According to HSE06, SmCuSn [P63mc] has an intrinsic σ/τ along the a axis at room temperature of 100 ×10¹⁸ per Ω m s, an intrinsic σ/τ along the a axis at 600 K of 100 ×10¹⁸ per Ω m s, an intrinsic σ/τ along the a axis at 900 K of 110 ×10¹⁸ per Ω m s, a c-axis electrical conductivity per relaxation time σ/τ of the undoped material at room temperature of 35 ×10¹⁸ per Ω m s, a c-axis electrical conductivity per relaxation time σ/τ of the undoped material at 600 K of 37 ×10¹⁸ per Ω m s and a c-axis electrical conductivity per relaxation time σ/τ of the undoped material at 900 K of 39 ×10¹⁸ per Ω m s.

According to r2SCAN+U and HSE06, BaCo2(PO4)2·H2O [C2] (remark: has imaginary modes) has an optical dielectric constant of 2.85, a refraction index of 1.69, a linear birefringence of 0.023, a reflectance R (hν < E_g) of 0.065, a high-frequency polarizability α_∞ of 17.1 Å³ per formula unit and a highest infrared-active longitudinal optical mode frequency of 3681 cm⁻¹.

According to r2SCAN+U and HSE06, VO2 [P-1] has an optical dielectric constant of 5.00, an ionic contribution to the dielectric constant of 6.33, a refraction index of 2.24, a linear birefringence of 0.297, a reflectance R (hν < E_g) of 0.146 and a high-frequency polarizability α_∞ of 4.81 Å³ per formula unit. In experiments on VO2 (P21/c), the electronic permittivity is 9.7 and the refractive index is 2.76 (at 3400 nm).

According to r2SCAN+rVV10, MgZnSnSe4 [I-4] has a 298 K rms displacement ⟨u_c²⟩^(1/2) of selenium atoms of 0.111 Å and a Se RMS displacement ⊥ c at 298 K of 0.117 Å.

At the r2SCAN+rVV10 level, LiSrBi [Pnma] shows a u_rms(Bi) along a at 298 K of 0.103 Å, a b-axis RMS displacement of Bi at 298 K of 0.094 Å and a 298 K rms displacement ⟨u_c²⟩^(1/2) of bismuth atoms of 0.104 Å.

According to r2SCAN+rVV10, rock-salt NaBr [Fm-3m] has a constant-volume specific heat capacity at 298 K of 0.470 kJ/(kg K).

According to r2SCAN+U+rVV10, MnCr2O8 [P-3] (evaluated at temperature T = 600 K) has a κ_L along a of 3.6 W/(m K) and a κ_L along b of 3.6 W/(m K).

At the r2SCAN level, LaAg2 [Imma] shows an unscreened plasma energy ħω_pl of 3.9 eV, a square root of the mean-square Fermi velocity of 0.42 ×10⁶ m/s, an ω_log of 7.4 meV, an Allen–Dynes root-mean-square phonon frequency ω_2 of 8.9 meV, a λ⟨ω²⟩ of 45 meV² and a phonon energy ħω where cumulative λ(ω) reaches λ/2 of 7.7 meV.